{"formula": "Be2Hg5Te7 (beryllium mercury telluride)", "sg": "Cm, #8", "case": "neutral Hg vacancy defect (site 4 of 5), supercell of 42 atoms", "xc": "LDA", "remark": "doubtful", "net spin moment of the cell [μB]": 0.151, "largest spin moment on one atom [μB]": 0.009}